First-principles data

Compound  Symmetry  Case  Theory  Remark  Result  experimental value
B2 muriate of potash  -  -  PBEsol  -  average high-frequency dielectric constant 2.696; static refractive index n(0) averaged over directions 1.642; double refraction (ne − no) 0.000  KCl (Fm-3m): refractive index 1.4904 (at 589 nm); KCl (phase not stated): electronic permittivity 2.2 (at 5 K or lower)
rhombohedral ordered In0.25Ga0.5Al0.25Sb  R3m  -  HSE06  -  calculated band gap Eg 0.58 eV  -
calcite calcium carbonate  R-3c  neutral carbon vacancy, 40-atom supercell, referenced to the pure elements  r2SCAN+rVV10  doubtful: it includes the strain energy of another functional's geometry  ΔEf 6.99 eV  -
(100) orthorhombic TiGeSi surface  Fdd2  4.9 Å slab  PBE  -  electronic density of states near the Fermi level (within about 0.2 eV) 0.477 states/eV per atom  -
wurtzite GaP  P63mc  (10-10) surface, 6.6 Å film  HSE06@PBE  -  conduction band minimum below the vacuum level 3.59 eV  GaP (cubic, F-43m): electron affinity 4 eV
hexagonal WAs  P63mc  -  r2SCAN+rVV10  -  electronic density of states near the Fermi level (within about 0.4 eV) 0.924 states/eV per atom  -
tetragonal CoCu  P4/mmm  -  AM05  doubtful: it includes the strain energy of another functional's geometry  ΔE_mix vs. Fm-3m Co and Fm-3m Cu 184.2 meV atom⁻¹  -
TaVO5  P21/m  (010) surface, 5.6 Å film  r²SCAN  -  conduction band minimum below the vacuum level 4.80 eV  -
trigonal MoSSe  P-3m1  2D slab, 3-layer-thick film  PBE+D3(BJ)  -  cleaving energy 0.57 J m⁻²  -
(110) chalcopyrite magnesium silicon arsenide surface  I-42d  4.2 Å slab  r²SCAN  -  conduction band minimum below the vacuum level 4.23 eV  -
(11-20) γ-molybdenum monocarbide surface  P-6m2  5.8 Å slab  r²SCAN  -  work function 4.26 eV  MoC (phase not stated): work function 3.8 eV
C11b NbSi2  I4/mmm  (001) surface, 12.2 Å film  r²SCAN  -  electronic density of states near the Fermi level (within about 0.2 eV) 0.337 states/eV per atom  -